Crystal & Case & Functional & net Bader charge of the adsorbate [e] & Change in surface work function after adsorption [eV] & Highest harmonic vibrational frequency of the adsorbate [cm^-1] \\
\hline
Ru(CH2CHCH2)2(cod) adsorbed on Ru(0001) precovered with 7.5 CO per nm² & 1.59 nm² cell, cod: 1,5-cyclooctadiene & rev-vdW-DF2 & 0.44 & -1.39 & 3136 \\
C2H5/Rh(111) with 1.9 acac nm⁻² preadsorbed & 1.57 nm² cell, acac: acetylacetonate & rev-vdW-DF2 & -0.08 & -0.05 & 3004 \\